DFT results

an O vacancy near the interface of SiO2 on Si(001) (model 3), 5.7 Å into the amorphous SiO2 from interface 1, total charge 0, reaction: Si-Si + a free H atom → Si• + H-Si, or a bridge of H | r2SCAN (remark: one path at one site in one model; the start is hardly a minimum; not checked against measurements) | IS energy w.r.t. neutral site + H atom at infinite separation -0.09 eV